monoclinic HfO2, pair made of substitutional In on the Hf site and a Li interstitial (In_{Hf}–Li_{i}), charge +1, spin 1/2, about C1 symmetry, nucleus: Hf with 7 O at 2.05 to 2.24 Å, 3.56 Å from the atom with the most spin
functional: r2SCAN on HSE06 geometries
remark: the isotropic part lacks core polarization
Hf-177 isotropic HFCC: -11.9 MHz
¹⁷⁷Hf anisotropic hyperfine parameter b (A∥ = a + 2b): -0.40 MHz